First-principles data

Compound & Space group & Case & Method & Strain normal to the (0001) plane [%] \\
\hline
ordered Hf$_{0.6}$Zr$_{0.4}$N & R-3m, #166 & -0.75% (0001) biaxial strain & PBEsol & 0.650 \\
rhombohedral chromium(III) selenide & - & +2.4% (0001) biaxial strain & PBE & -1.983 \\
magnesium germanium nitride (MgGeN$_{2}$) & P3m1, #156 & +3% (0001) biaxial strain & PBEsol & -1.498 \\
Zn$_{4}$InGaO$_{7}$ & P6$_{3}$/mmc, #194 & +2.4% (0001) biaxial strain & PBE & -2.038 \\
LaYO3 & P-3m1 & +1.2% biaxial strain in the (0001) plane & LDA & -1.682 \\
CdZnSSe & P3m1, #156 & +2% (0001) biaxial strain & PBE & -1.313 \\
ordered In$_{0.4}$Al$_{0.6}$As & R3m, #160 & -1.5% (0001) biaxial strain & PBEsol & 0.880 \\
ordered Ta$_{0.2}$Nb$_{0.8}$N & P-6m2, #187 & +1% (0001) biaxial strain & PBEsol & -0.357 \\
LaAgO$_{2}$ & P-6m2, #187 & -4.5% (0001) biaxial strain & PBE & 3.326 \\
ZrCo6Ge3Si3 & P-6m2 & +0.8% biaxial strain in the (0001) plane & r2SCAN & -0.432 \\
B$_{7}$N$_{4}$P$_{3}$ & R3m, #160 & +0.75% (0001) biaxial strain & PBEsol & -0.245 \\
Zr$_{5}$Al$_{2}$C$_{3}$ & R-3m, #166 & -1% (0001) biaxial strain & PBEsol & 0.568 \\